crystal & space group & system & functional & remark & change in volume per atom [%] \\
\hline
trigonal ordered Ge$_{0.5}$SiSn$_{0.5}$C & P3m1 & Bi substitutional on Sn (site 2 of 2), with 25% bismuth & r²SCAN & doubtful & 4.608 \\